Compound	Space group	System	Functional	Remark	Result
Hg2OS	P1	-	r2SCAN+rVV10	-	cell volume per atom 20 Å³/atom
Ta₄B₃	I4₁/amd, #141	-	r2SCAN meta-GGA	-	density ρ 14.67 g/cm3; decomposition energy (negative if stable) 21 meV per atom; E_coh 7.96 eV per atom; DOS(E_F) 0.21 per eV per atom
LiZn2CoMn2O8	C2221	-	r2SCAN+U	the magnetic order is undecided	largest atomic magnetic moment 2.60 Bohr magnetons; saturation magnetisation μ_0M_s 0.51 T; energy change from FM to the most stable non-FM ordering 0.0 meV per magnetic atom
As4Te4	P21/c	(10-1) surface	r2SCAN+rVV10	-	surface formation energy 0.2 J/m^2
Zr₅Se₄	I4/m, #87	-	r2SCAN meta-GGA	-	formation enthalpy -1.3 eV per atom
Ni₃AuS₄	R3̄m, #166	u: 9.5, double counting: fixed, bands: pbesol, kelvin: 600	PBEsol+DMFT at 600 K with U = 9.5 eV and a fixed double counting, paramagnetic	-	paramagnetic DMFT band gap 0.0 eV; mass renormalisation factor within DMFT 1.57; Sommerfeld coefficient γ per formula unit from DMFT 22.1 mJ/(mol K²); largest persistent on-site moment along one axis in the paramagnetic DMFT solution 0.32 Bohr magnetons; largest DMFT instantaneous local moment m_inst along the spin quantisation axis 1.14 Bohr magnetons
Cr₂AlC MAX phase	-	-	linear response in PBEsol	-	electron-phonon coupling strength 0.21
ZnAu₃GaSe₄	P1, #1	-	r2SCAN+rVV10	-	total magnetic moment per atom 0.0 μB/atom
BaSrIn₂Se₅	P2₁/c, #14	-	r2SCAN meta-GGA	-	cell volume per atom 31 Å³/atom
In2HfO5	P-1	-	r2SCAN meta-GGA	-	cell volume per atom 13 Å³/atom
CoHf₂O₅	Cmcm, #63	-	r2SCAN+U	-	density ρ 7.71 g/cm3; decomposition energy (negative if stable) 50 meV per atom
FeTe₂(100) slab	Pa3̄, #205	-	r2SCAN+rVV10	-	E_vac − E_F 4.7 eV
Cs3LiGe4	Pnma	-	HSE06 hybrid DFT	-	calculated min. direct gap 1.62 eV; calculated band-gap energy (incl. SOC) 1.61 eV
HfMnSiH	Pnma	no spin	r2SCAN meta-GGA	-	formation enthalpy -0.5 eV per atom
Be₂TeSe	Pmn2₁, #31	-	r2SCAN+rVV10	-	formation enthalpy -0.7 eV per atom
FeCo₂Be₂Si	P3̄m1, #164	-	r2SCAN meta-GGA	-	cell volume per atom 9 Å³/atom